Calculated properties

a-InGaZnO₄ model prepared by cooling at 270 K/ps, mean spectrum of 8 random O atoms, pristine, quenched model 6, 1 eV broadening, energies calibrated against the measured ZnO peak; LAK with a full core hole on r2SCAN geometries (remark: not checked against measurements; a learned potential made the glass); O K-edge XANES peak cross-section (only peak): 1.01 Mb
amorphous In-Ga-Zn oxide (In:Ga:Zn = 1:1:4), O atom (neighbours Ga at 1.90 Å (which has 4 O), Ga at 1.93 Å (4 O), Zn at 2.04 Å (4 O), In at 2.33 Å (5 O); 3.16 Å from the defect) at an O vacancy (charge 0; the missing O was bonded to 2 In and 2 Zn; nearest metals In at 1.5 Å, Zn at 1.8 Å, Zn at 2.2 Å, Ga at 3.0 Å and In at 3.1 Å), 1 eV broadening, energy scale calibrated to ZnO's measured peak; r2SCAN with a full core hole (remark: not checked against measurements; a learned potential made the glass); oxygen K-edge photoabsorption cross section at peak 1 of 2: 1.15 Mb; oxygen K-edge photoabsorption cross section at peak 2 of 2: 0.86 Mb
amorphous InGaZnO_x (In/Ga/Zn molar ratio 5/1/6), O atom (neighbours Zn at 2.00 Å (which has 4 O), In at 2.09 Å (4 O), Zn at 2.11 Å (4 O), In at 2.30 Å (6 O); 2.69 Å from the defect) at an O vacancy (charge +2; the missing O was bonded to 2 In and 2 Zn; nearest metals Zn at 2.1 Å, In at 2.2 Å, In at 2.3 Å, Zn at 2.4 Å and Zn at 3.2 Å), 1 eV broadening, energies calibrated against the measured ZnO peak; LAK with a full core hole on r2SCAN geometries (remark: not checked against measurements; a learned potential made the glass); O K-edge XANES peak cross-section (only peak): 1.18 Mb
amorphous InGaZnO_x (In/Ga/Zn molar ratio 2/3/1), O atom (neighbours Ga at 1.88 Å (which has 5 O), Ga at 1.97 Å (5 O), In at 2.14 Å (6 O), In at 2.26 Å (6 O)), pristine, quenched model 3, 1 eV broadening, energies calibrated against the measured ZnO peak; r2SCAN with a full core hole (remark: not checked against measurements; a learned potential made the glass); oxygen K-edge photoabsorption cross section at peak 1 of 4: 1.14 Mb; oxygen K-edge photoabsorption cross section at peak 2 of 4: 0.86 Mb; O K-edge absorption cross section at the 3rd of 4 peaks: 0.66 Mb; absolute height of the 4th of 4 oxygen K-edge XAS peaks: 0.47 Mb
amorphous InGaZnO_x (In/Ga/Zn molar ratio 1/3/2), O atom (neighbours Ga at 1.82 Å (which has 4 O), Zn at 1.94 Å (4 O), In at 2.08 Å (5 O)), pristine, quenched model 5, 1 eV broadening, energies calibrated against the measured ZnO peak; LAK with a full core hole on r2SCAN geometries (remark: not checked against measurements; a learned potential made the glass); O K-edge XANES peak cross-section (only peak): 1.20 Mb
amorphous InGaZnO_x (In/Ga/Zn molar ratio 1/1/2), O atom (neighbours Ga at 1.81 Å (which has 4 O), Zn at 1.96 Å (4 O), In at 2.02 Å (5 O)), pristine, quenched model 8, 1 eV broadening, energies calibrated against the measured ZnO peak; r2SCAN with a full core hole (remark: not checked against measurements; a learned potential made the glass); oxygen K-edge photoabsorption cross section at peak 1 of 2: 0.61 Mb; oxygen K-edge photoabsorption cross section at peak 2 of 2: 1.10 Mb
amorphous InGaZnO_x (In/Ga/Zn molar ratio 1/4/1), O atom (neighbours Ga at 1.88 Å (which has 5 O), Zn at 1.95 Å (4 O), Zn at 2.00 Å (4 O), In at 2.42 Å (6 O)), pristine, quenched model 3, 1 eV broadening, energies calibrated against the measured ZnO peak; LAK with a full core hole on r2SCAN geometries (remark: not checked against measurements; a learned potential made the glass); oxygen K-edge photoabsorption cross section at peak 1 of 4: 1.03 Mb; oxygen K-edge photoabsorption cross section at peak 2 of 4: 0.64 Mb; O K-edge absorption cross section at the 3rd of 4 peaks: 0.54 Mb; absolute height of the 4th of 4 oxygen K-edge XAS peaks: 0.56 Mb
a-GaZnO (Ga:Zn = 2:1), O atom (neighbours Ga at 1.89 Å (which has 4 O), Ga at 1.91 Å (4 O), Ga at 1.92 Å (4 O), Zn at 2.41 Å (4 O)), pristine, quenched model 7, 1 eV broadening, energies calibrated against the measured ZnO peak; LAK with a full core hole on r2SCAN geometries (remark: not checked against measurements; a learned potential made the glass); O K-edge XANES peak cross-section (only peak): 1.70 Mb